Calculated properties

Sr2SnMoO6 in P21/c, (011) surface, ending in O over SrO2, SrO2, O and 2 Mo and, on the other side, ending in 2 Sn over O by r²SCAN => mean surface energy γ 0.42 J/m2, mean direction-averaged surface stress (tensile positive) 0.7 N/m
cubic calcium fluoride, H_i-V_F by HSE06 => metastable charge-state transition level (+2/+1) referenced to the VBM 6.02 eV, metastable charge-state transition level (+2/+1) under the CBM 3.43 eV